{"compound": "antipolar orthorhombic (Pbca) HfO2 with Gd on 6.25% of the cation sites and compensating vacancies on 1.56% of the O sites", "system": "clamped to the polar phase's (001) plane at -1% biaxial strain, in its own lowest orientation, one quasi-random Hf30Gd2O63 cell", "method": "r2SCAN+rVV10", "Bader charge of Gd (average) [e]": 2.21, "Bader charge of Hf (average) [e]": 2.72, "Bader charge of O (average) [e]": -1.37}
{"compound": "antipolar orthorhombic (Pbca) Hf₀.₂₅Zr₀.₇₅O₂ doped with 12.5 cat.% Gd, charge-compensated by oxygen vacancies on 3.12% of the O sites", "system": "relaxed lattice parameters and positions (zero stress), one Zr₂₁Hf₇Gd₄O₆₂ SQS, no configurational averaging", "method": "r2SCAN+rVV10", "Bader charge of Gd (average) [e]": 2.21, "Bader charge of Zr (average) [e]": 2.68, "Bader charge of Hf (average) [e]": 2.72, "Bader charge of O (average) [e]": -1.36}
{"compound": "ZrO₂ (polar orthorhombic Pca2₁) doped with Gd on 12.5% of the cation sublattice and charge-balanced by vacancies on 3.12% of O sites", "system": "Zr₂₈Gd₄O₆₂ SQS supercell, one configuration, matched to the polar phase's (001) plane at -2% biaxial strain, own lowest-energy orientation", "method": "r2SCAN+rVV10", "Bader charge of Gd (average) [e]": 2.21, "Bader charge of Zr (average) [e]": 2.67, "Bader charge of O (average) [e]": -1.35}